DFT results

orthorhombic Cu6Au5Ni(010) slab (#65), film 17.5 angstroms in thickness; hybrid DFT (HSE06) (remark: doubtful: it includes the strain energy of another functional's geometry); surface energy: 1.15 J/m²